{"formula": "H-covered Si0.5Ge0.5(001)-2×1, coherently strained to Si (−2.0% in-plane strain)", "case": "reaction GeH4(g) + H* → GeH3* + H2(g) (exchange with a surface group; the molecule's Ge atom gives one of its own H atoms to the leaving group, and takes the surface's) at a surface Si atom, 2.36 nm² supercell", "xc": "r2SCAN+rVV10", "remark": "one random arrangement of the alloy", "difference in zero-point energy between the transition state and the adsorbed state [eV]": -0.12, "ΔZPE of the transition state relative to the separated reactants [eV]": -0.09, "ΔE_ZPE of adsorption, prior to reaction [eV]": 0.03, "ZPE correction to the reaction energy, separated reactants → separated products [eV]": -0.11}
{"formula": "H-terminated Si(110)", "case": "reaction GeH2(g) + H* → GeH3* (insertion in a surface bond) at a surface Si atom, 1.25 nm² supercell", "xc": "r2SCAN+rVV10", "difference in zero-point energy between the transition state and the adsorbed state [eV]": -0.03, "ΔZPE of the transition state relative to the separated reactants [eV]": 0.06, "ΔE_ZPE of adsorption, prior to reaction [eV]": 0.09, "change in zero-point energy from the separated reactants to the product [eV]": 0.14}
{"formula": "amorphous SiO2 with 4.1 OH/nm²", "case": "reaction O-H* + O-Si(nPr)(OMe)2* → (O)2Si(nPr)(OMe)* + MeOH (later ligand exchange; following O-H* + Si(nPr)(OMe)3 → O-Si(nPr)(OMe)2* + MeOH; the grafted Si is bonded to one O of the surface), 1.45 nm² supercell", "xc": "r2SCAN+rVV10", "remark": "one patch of a glass that a learned potential made; the saddle covers only part of the step", "E_ZPE(TS) − E_ZPE(initial state) [eV]": -0.12}